Simulation summary

Formula; Symmetry; Case; Functional; Remark; Result
In5Al3P3As5; Pm; neutral As-on-P antisite (next to 3 Al and 1 In), 32-atom cell, from the pure elements; BEEF-vdW; doubtful: it includes the strain energy of another functional's geometry; formation enthalpy 0.21 eV
Y3Pt2Zn9; C2/m, #12; neutral Va_Y center (next to 4 Pt and 12 Zn), 28-atom cell; DFT-PBEsol; doubtful: it relaxed to a cell whose proportions differ from the given one's by over 8%; DOS near E_F (about ±0.4 eV) 0.482 states/eV per atom
MgBe2Se3; Cc; (010) surface, 5.8 Å film; DFT-HSE06; -; ionization energy 6.24 eV
MgB2C2; Pnnm, #58; (001) face, 6.9 Å film; DFT-HSE06; -; computed smallest valence-to-conduction band gap at the same k-point 2.053 eV